- monoclinic hafnium oxide, N replacing O next to H in an interstitial position, charge 0, on the O site with 3 Hf at 2.04 to 2.14 Å, atom: O with 4 Hf at 2.12 to 2.28 Å and 1 N at 2.58 Å, 2.6 Å from the defect: HSE06 ΔSCF on r2SCAN geometries (remark: such values missed their lab check) O 1s core-level shift relative to the same site in the perfect crystal -0.15 eV, O 1s core-level binding energy shift relative to the average over O sites in the perfect crystal 0.11 eV
- layer of (001)-oriented m-HfO2 with an amorphous SiO2 underlayer, O atom (bonded to 1 H at 0.96 Å and 2 Hf at 2.09 to 2.11 Å; bonded to the added H; 0.3 Å into the monoclinic HfO2 from the interface) at interstitial H (charge +1; 0.4 Å into the amorphous SiO2 from the interface) in a stack: PBEsol ΔSCF on HSE06 geometries (remark: atoms' shifts narrowly missed their lab check; one small model of the interface) O 1s chemical shift relative to the same atom in the absence of the defect 2.63 eV, O 1s core-level shift in the initial-state approximation, with respect to the same atom in the absence of the defect 1.77 eV, contribution of final-state screening to the oxygen 1s XPS shift compared with the same atom without the defect 0.86 eV
- O(2×1)/Mo(110) with threefold-hollow adsorption at θ_O = 0.5, O atom (in C2F3O2; bonded to C) of reacted CF3COOH (split into C2F3O2 (on Mo) and H (on Mo)), adsorbed at a surface density of 0.89 × 10¹⁴ per cm²: r2SCAN ΔSCF on r2SCAN+rVV10 geometries (remark: not checked against measurements; other products may be lower) ΔE_B(O 1s) relative to C-bonded O in CF3COOH gas with the surface's pre-adsorption work function added -2.99 eV, O 1s CLS in the initial-state approximation, relative to O bonded to C in gas-phase CF3COOH, after addition of the adsorbate-free slab's work function 0.27 eV, O 1s final-state shift (screening part only) vs. C-bonded O in CF3COOH(g), after adding the adsorbate-free surface work function -3.26 eV
- a-InGaZnO4 at a low density of 5.53 g/cm³, O atom (neighbours Zn at 1.92 Å (which has 4 O), Zn at 1.96 Å (4 O), Zn at 2.01 Å (4 O), Ga at 2.08 Å (5 O)), defect-free, melt-quenched sample 6: HSE06 ΔSCF on r2SCAN geometries (remark: not checked against measurements; a learned potential made the glass) ΔE_B(O 1s) with respect to the pristine-film O average -0.06 eV
- amorphous SiO2 with 4.1 Si-CH3 per nm², O atom (in C3H6O2; bonded to C, and to Si of the surface) of reacted EtCOOH (turned into C4H9O2 (with CH3 from the slab, on Si)), coverage 0.69 per nm²: PBEsol ΔSCF on r2SCAN+rVV10 geometries (remark: not checked against measurements; one small patch, and a learned potential made the glass; other products may be lower) core-level O 1s binding-energy shift (relative to O bonded to C in gaseous EtCOOH) -1.07 eV
- amorphous In-Ga oxide (In:Ga = 3:1), O atom (neighbours Ga at 1.90 Å (which has 5 O), In at 2.10 Å (5 O), In at 2.20 Å (6 O), In at 2.32 Å (6 O)), defect-free, quenched sample 3: HSE06 ΔSCF on r2SCAN geometries (remark: not checked against measurements; a learned potential made the glass) ΔE_B(O 1s) with respect to the pristine-film O average 0.32 eV
- sinoite (disilicon dinitride oxide), O-on-N antisite next to an O-on-N antisite, charge -2, atom: O with 2 Si at 1.63 to 1.74 Å, part of the defect: r2SCAN ΔSCF (remark: such values missed their lab check) E_B(O 1s) − E_B(O 1s, perfect crystal) -2.83 eV, initial-state contribution to the O 1s core-level shift relative to the perfect crystal -2.43 eV, final-state relaxation contribution to the O 1s BE shift from the perfect-lattice value -0.40 eV
- amorphous HfO2 between TiN(001) electrodes with 5.2 more O per nm², added O atom (bonded to 2 Ti at 1.87 to 1.90 Å and 1 Hf at 2.09 Å; 1.5 Å into the amorphous HfO2 from the electrode's outer plane) at interstitial O (1.5 Å into the amorphous HfO2 from the electrode's outer plane) in a stack: PBEsol ΔSCF on r2SCAN geometries (remark: atoms' shifts narrowly missed their lab check; one small model of the interface; the stack has a lower, rebuilt form; includes a wider rearrangement of the stack; atoms move off their sites; the shift's zero is unsure by a few tenths of an eV) O 1s binding energy minus its average over sites 3 to 5.5 Å from the metal in amorphous HfO2 without the defect -0.32 eV, initial-state component of the O 1s CLS vs. the mean line in defect-free a-HfO2 at 3–5.5 Å from the metal 0.34 eV, core-hole screening contribution to the O 1s binding energy shift, referenced to the average over sites 3–5.5 Å from the metal in defect-free a-HfO2 -0.66 eV
- amorphous 4:2:3 indium-gallium-zinc oxide, O atom (neighbours Zn at 2.02 Å (which has 4 O), In at 2.04 Å (5 O), Zn at 2.11 Å (5 O), In at 2.12 Å (6 O)), defect-free, melt-quenched sample 1: r2SCAN ΔSCF (remark: not checked against measurements; a learned potential made the glass) ΔE_B(O 1s) with respect to the pristine-film O average -0.66 eV
- ZnO (zinc oxide), Ag replacing Zn next to the O vacancy, charge +1, atom: O with 3 Zn at 1.93 to 1.94 Å and 1 Ag at 2.28 Å, 2.3 Å from the defect: r2SCAN ΔSCF (remark: such values missed their lab check) E_B(O 1s) − E_B(O 1s, perfect crystal) -0.27 eV, initial-state contribution to the O 1s core-level shift relative to the perfect crystal -0.05 eV, final-state relaxation contribution to the O 1s BE shift from the perfect-lattice value -0.22 eV
- amorphous In-Ga oxide (In:Ga = 1:5), O atom (of a hydroxyl; neighbours Ga at 2.07 Å (which has 5 O), In at 2.24 Å (6 O), In at 2.26 Å (6 O); H at 0.978 Å; 0.98 Å from the defect) at interstitial H (charge +1; as a hydroxyl; nearest metals In at 2.4 Å, Ga at 2.5 Å, In at 2.6 Å, Ga at 3.0 Å and Ga at 3.4 Å): LAK ΔSCF on r2SCAN geometries (remark: a learned potential made the glass; without the cell's charged background, about 0.2 eV higher per unit of positive charge) ΔE_B(O 1s) with respect to the pristine-film O average 1.25 eV
- amorphous 1:2:1 indium-gallium-zinc oxide, O atom (neighbours Zn at 1.90 Å (which has 4 O), Ga at 1.98 Å (5 O), In at 2.16 Å (5 O), In at 2.26 Å (5 O); 2.76 Å from the defect) at an O vacancy holding one H (charge -1; as H on metal; the missing O was bonded to 2 In and 1 Ga; nearest metals Ga at 1.6 Å, In at 1.9 Å, In at 2.3 Å, In at 3.2 Å and Zn at 3.3 Å): HSE06 ΔSCF on r2SCAN geometries (remark: not checked against measurements; a learned potential made the glass; metals trap two of the electrons, and in HSE06 such forms are almost never as stable as charge +1; without the cell's charged background, about 0.2 eV higher per unit of positive charge) ΔE_B(O 1s) with respect to the pristine-film O average -0.29 eV
- clean Pt(111) surface, O atom (in C8H10O2Ru; bonded to C; one of 2 alike) of the adsorbed product of the step Ru(dmbd)(CO)3 → Ru(dmbd)(CO)2* + CO* (dmbd = 2,3-dimethylbutadiene), adsorbed at a surface density of 0.94 × 10¹⁴ per cm²: r2SCAN ΔSCF on r2SCAN+rVV10 geometries (remark: not checked against measurements; the program warned about the relaxation's electronic state; the product may have lower forms) O 1s binding energy shift vs. C-bonded O in gaseous Ru(dmbd)(CO)3 after adding the work function of the surface without the adsorbate -2.35 eV, initial-state part of the O 1s shift (relative to O bonded to C in gaseous Ru(dmbd)(CO)3, after adding the adsorbate-free surface's work function) 0.08 eV, final-state (screening) part of the O 1s shift (relative to O bonded to C in gaseous Ru(dmbd)(CO)3, after adding the adsorbate-free surface's work function) -2.43 eV
- Si(100)-(2×1):H,OH with one of each on every dimer and all OH along the same edge of the row, O atom (in CO; bonded to C) of reacted CO (inserted into a surface Si-Si bond), adsorbed at a surface density of 0.85 × 10¹⁴ per cm²: HSE06 ΔSCF on r2SCAN+rVV10 geometries (remark: not checked against measurements; other products may be lower; less sure, as electrons probably drifted into a level that the hole pulls down) O 1s core-level shift (CLS) from the line of O bound to C in gas-phase CO -7.19 eV
- clean RuAl(110), O atom (bonded to H and C, and to Ru of the surface) of intact adsorbed acetic acid, adsorbed at a surface density of 1.00 × 10¹⁴ per cm²: PBEsol ΔSCF on r2SCAN+rVV10 geometries (remark: not checked against measurements) XPS chemical shift of O 1s vs. O bonded to H and C in the free AcOH molecule, corrected by adding the adsorbate-free surface's work function -2.08 eV
- am-Ga2O3, O atom (neighbours Ga at 1.96 Å (which has 5 O), Ga at 1.97 Å (5 O), Ga at 2.01 Å (6 O); 2.62 Å from the defect) at interstitial H (charge -1; as H on metal; nearest metals Ga at 1.5 Å, Ga at 3.0 Å, Ga at 3.1 Å, Ga at 3.1 Å and Ga at 3.2 Å): r2SCAN ΔSCF (remark: not checked against measurements; a learned potential made the glass; usually not the lowest form at this charge; without the cell's charged background, about 0.2 eV higher per unit of positive charge) ΔE_B(O 1s) with respect to the pristine-film O average -1.33 eV
- amorphous indium gallium oxide with an atomic In:Ga ratio of 2:1, O atom (of a hydroxyl; neighbours Ga at 1.83 Å (which has 4 O), In at 2.16 Å (6 O); H at 0.979 Å; 0.98 Å from the defect) at interstitial H (charge -1; as a hydroxyl; nearest metals Ga at 2.3 Å, In at 2.6 Å, Ga at 2.7 Å, In at 3.0 Å and Ga at 3.5 Å): LAK ΔSCF on r2SCAN geometries (remark: a learned potential made the glass; it may ionize in a larger cell; metals trap two of the electrons, and in HSE06 such forms are almost never as stable as charge +1; includes a lasting rearrangement of the glass; without the cell's charged background, about 0.2 eV higher per unit of positive charge) ΔE_B(O 1s) with respect to the pristine-film O average 2.20 eV
- amorphous La2O3/amorphous HfO2 heterostructure, O atom (bonded to 3 Hf at 2.04 to 2.10 Å; 5.9 Å into the amorphous HfO2 from the interface) in a stack: HSE06 ΔSCF (remark: atoms' shifts narrowly missed their lab check; one small model of the interface; includes this model's interface dipole) O 1s chemical shift from the average binding energy in the bulk-like region of the amorphous La2O3 1.46 eV
- amorphous HfO2/amorphous InGa3Zn2O8 heterostructure, O atom (bonded to 2 Ga at 1.80 to 1.91 Å and 1 Zn at 1.95 Å; 2.7 Å from the defect's centre; 5.6 Å into the amorphous InGa3Zn2O8 from the interface) at an O vacancy with added N (charge 0; spin moment 1 μB; 6.4 Å into the amorphous InGa3Zn2O8 from the interface) in a stack: r2SCAN ΔSCF on HSE06 geometries (remark: atoms' shifts narrowly missed their lab check; one small model of the interface; the mean of any spin-split line) O 1s chemical shift relative to the same atom in the absence of the defect -0.04 eV
- Al2O3/InAs(001) stack (In-terminated substrate), O atom (bonded to 3 Al at 1.81 to 1.92 Å; 5.3 Å into the amorphous Al2O3 from the interface) in a stack: r2SCAN ΔSCF on HSE06 geometries (remark: atoms' shifts narrowly missed their lab check; one small model of the interface) O 1s chemical shift from the average binding energy in the bulk-like region of the amorphous Al2O3 0.00 eV
- (2×2)-O/Ru(0001) (0.25 ML, hcp hollow), O atom (bonded to C and Al, and to Ru of the surface) of intact adsorbed AlMe2(OiPr), adsorbed at a surface density of 0.99 × 10¹⁴ per cm²: RPBE ΔSCF on r2SCAN+rVV10 geometries (remark: not checked against measurements) core-level O 1s binding-energy shift (relative to O bonded to C and Al in gaseous AlMe2(OiPr), after adding the adsorbate-free surface's work function) -0.93 eV
- amorphous indium zinc oxide with an atomic In:Zn ratio of 1:1, O atom (neighbours Zn at 1.90 Å (which has 4 O), Zn at 2.04 Å (4 O), In at 2.11 Å (6 O), In at 2.21 Å (6 O)), defect-free, melt-quenched sample 1: HSE06 ΔSCF on r2SCAN geometries (remark: not checked against measurements; a learned potential made the glass) ΔE_B(O 1s) with respect to the pristine-film O average -0.01 eV
- amorphous ZrO2 on amorphous Al2O3, O atom (bonded to 4 Zr at 2.18 to 2.44 Å; 2.1 Å into the amorphous ZrO2 from the interface) in a stack: r2SCAN ΔSCF on HSE06 geometries (remark: atoms' shifts narrowly missed their lab check; one small model of the interface) O 1s chemical shift from the average binding energy in the bulk-like region of the amorphous ZrO2 0.10 eV
- zircon (ZrSiO4), O vacancy, charge 0, atom: O with 1 Si at 1.65 Å and 2 Zr at 2.14 to 2.24 Å, 2.4 Å from the defect: r2SCAN ΔSCF (remark: such values missed their lab check) E_B(O 1s) − E_B(O 1s, perfect crystal) 0.20 eV, initial-state contribution to the O 1s core-level shift relative to the perfect crystal 0.29 eV, final-state relaxation contribution to the O 1s BE shift from the perfect-lattice value -0.09 eV